DFT results

- MgCl2, 2D form: PBE+D4 calculated E_g^dir 6.084 eV
- Sb2Se3, 2D form: optB88-vdW calculated E_g^dir 0.972 eV
- PtS2, 2D form: rev-vdW-DF2 calculated E_g^dir 1.899 eV
- Bi2SeTe2, 2D form, 180°-twisted bilayer, Te-on-Se stacking: MS2 calculated E_g^dir 0.777 eV
- InS, 2D form, bilayer, parallel stacking, S over In: PBE+D3(BJ) calculated E_g^dir 1.387 eV
- InTe, 2D form: HSE06 calculated E_g^dir 2.268 eV
- Ga2SeS, 2D form, bilayer, parallel stacking, S over Ga: HSE06@PBE calculated E_g^dir 2.555 eV
- ZrS2, 2D form, bilayer, parallel stacking, S over Zr: PBE calculated E_g^dir 1.647 eV